First-principles data

Formula, Space group, System, Functional, Remark, Result
SnSiGe₂, No. 186, "Nb_Sn, with 25% niobium and +0.8% equibiaxial strain parallel to (0001) in the ordered crystal's frame", rev-vdW-DF2, -, D(E) averaged from about 0.4 eV below to about 0.4 eV above E_F 0.271 states/eV per atom
TiMoN₂, No. 164, -, MACE-MPA-0 (machine-learned potential), without LO-TO splitting, highest-frequency Γ mode without LO–TO splitting 547 cm^-1